Task: estimate the r2SCAN+rVV10 result for P63/mmc ScTe(10-10) on Fm-3m Cu(110).
Answer: W<sub>sep</sub> 1.03 J/m^2, d<sub>min</sub> (film–substrate) 2.43 Å and work function of the film minus that of the substrate -0.984 eV

Q: What does r2SCAN+rVV10 give for C2/m ZnV2O6(001) on R-3c Al2O3(01-12)?
A: The W<sub>sep</sub> is 1.43 J/m^2, the d<sub>min</sub> (film–substrate) is 1.82 Å and the interfacial dipole is -0.714 eV.

Task: estimate the r2SCAN+rVV10 result for a hexagonal Mg(0001)/cubic V<sub>3</sub>Sn(100) junction.
Answer: W<sub>sep</sub> 1.80 J/m^2, d<sub>min</sub> (film–substrate) 2.77 Å and work function of the film minus that of the substrate -0.618 eV

Q: What does r2SCAN+rVV10 give for an orthorhombic GeF<sub>2</sub>(101)/rhombohedral Al<sub>2</sub>O<sub>3</sub>(01-12) junction?
A: The W<sub>sep</sub> is 1.45 J/m^2, the d<sub>min</sub> (film–substrate) is 1.76 Å and the interfacial dipole is -0.600 eV.